Calculated properties

iridium oxide (IrO₂) (P4₂/mnm), one He atom captured by the Ir monovacancy, He at a site neighboring 6 O
functional: DFT (r2SCAN)
remark: rough, from a coarse k-mesh
relaxation volume: 0.1 Å³

beta-Si₃N₄, Al on the Si site complexed with C on the N site (AlSi–CN), lowest-energy structure taken separately for each charge
functional: DD-r²SCAN
remark: not checked against measurements
relaxation volume (charge 0): 5.3 Å³
slope of the formation energy with tensile biaxial strain in the (001) plane (charge 0): -315 meV/%
slope of the formation energy with tensile strain under uniaxial stress along [100] (charge 0, minimum over orientations): -108 meV/%
slope of the formation energy with tensile strain under uniaxial stress along [100] (charge 0, maximum over orientations): -66 meV/%

HfSiO₄ (I4₁/amd), N on the O site complexed with Y on the Hf site (NO–YHf), lowest-energy structure taken separately for each charge
functional: hybrid DFT (HSE06)
remark: the pair may not be bound; not checked against measurements
relaxation volume (charge -2, Fermi level at the valence band top): 13.0 Å³
relaxation volume (charge -2, Fermi level at the conduction band bottom): 5.1 Å³
slope of the formation energy with tensile biaxial strain in the (001) plane (charge -2, Fermi level at the valence band top): -219 meV/%
slope of the formation energy with tensile strain under uniaxial stress along [100] (charge -2, Fermi level at the valence band top, minimum over orientations): -110 meV/%
slope of the formation energy with tensile strain under uniaxial stress along [100] (charge -2, Fermi level at the valence band top, maximum over orientations): -99 meV/%

monoclinic Ga₂O₃, Be on the Ga site complexed with C on the O site (BeGa–CO), lowest-energy structure taken separately for each charge
functional: DFT (r2SCAN)
remark: not checked against measurements
relaxation volume (charge +3, Fermi level at the valence band top): 4.5 Å³
relaxation volume (charge +3, Fermi level at the conduction band bottom): 26.2 Å³
slope of the formation energy with tensile biaxial strain in the (001) plane (charge +3, Fermi level at the valence band top): 124 meV/%
slope of the formation energy with tensile strain under uniaxial stress along [100] (charge +3, Fermi level at the valence band top): 129 meV/%